MACE-MPA-0 (machine-learned potential) run on Pb₄SnS₄Se (C2/m), neutral vacancy on the Pb sublattice (next to 6 S), pure-element reservoirs, 30-atom supercell finished: formation energy E_f = 1.26 eV
r2SCAN+SOC run on PdAu₂Zn₂ (R3̄m), neutral Au-on-Zn antisite, pure-element reservoirs, 35-atom supercell (remark: doubtful: it includes the strain energy of another functional's geometry) finished: formation energy E_f = 0.77 eV